Computed values

At the RPBE//r2SCAN+rVV10 level, the etch step (*O)3SiF + HF(g) + NH3(g) → (*O)2SiF2 + *OH + NH3(g) (HF breaking the Si-O back bond, with NH3 as the proton's relay) on amorphous SiO2 with 4.1 OH per nm² (at a site where one Si atom starts bonded to F at 1.59, O at 1.60, O at 1.63, O at 1.63 Å, 1.45 nm² cell) (remark: r2SCAN+rVV10 missed its lab check on barriers; one patch of a glass that a learned potential made; one site of one small amorphous model; the reference surface relaxed to a lower form; the surface is metastable, as it has a lower form) shows an activation barrier (from the adsorbed state) of 0.80 eV, a transition-state energy (relative to the separated reactants) of -0.25 eV and a reverse barrier (from the adsorbed products) of 0.66 eV.